crystal, case, theory, remark, result
Ag_Ir at the Σ5 (310)[001] STGB of CsCl-type IrAl, areal solute density 1/0.85 nm⁻², DFT (r2SCAN), not checked against measurements, "minimum segregation energy over all sites, relative to a substitutional site in bulk IrAl (negative if bound) -0.88 eV"
Ti substituting for Al at the coincidence interface of IrAl(110) with O-terminated α-quartz SiO2(0001), "substituting on the most open Al site, one solute atom per 1.27 nm², matched at 10:6 surface cells, rotated by 0°, SiO2 strained by 1.4% and -0.6%", DFT (r2SCAN), "not checked against measurements; an idealized interface, with no sites tried inside the SiO2; the partner has distorted; the host has moments that may be an artifact", E_seg vs. substitutional solute in bulk IrAl (E_seg < 0: segregation favored) -0.12 eV
Cl substituting for Al at the coincidence interface of IrAl(110) with Ta-terminated WC-type TaN(0001), "substituting on the most compressed Al site, one solute atom per 1.14 nm², matched at 9:16 surface cells, rotated by 5.9°, TaN strained by -0.4% and -4.2%", DFT (r2SCAN), "not checked against measurements; an idealized interface, with no sites tried inside the TaN", E_seg vs. substitutional solute in bulk IrAl (E_seg < 0: segregation favored) 0.69 eV